DFT results

formula	space group	method	formation enthalpy [eV per atom]
BiY₂SbO₇	C222₁	r²SCAN	-2.64
Na2SiB3	R-3m	r2SCAN+rVV10	-0.09
Th₅LaK₂O₁₁N	P2₁/m	HSE06	-3.32
Zr₁₅CrO₆N₁₈	R3	r²SCAN	-2.08
Ti₄Ga₂N₃	P3̄m1	r²SCAN	-1.42
RuCa₃O₆	R3̄	r²SCAN	-2.41
CuPt₂Lu	P4/mmm	r²SCAN	-0.93
Ti₂MgN₃	P3̄m1	GGA-PBEsol	-1.62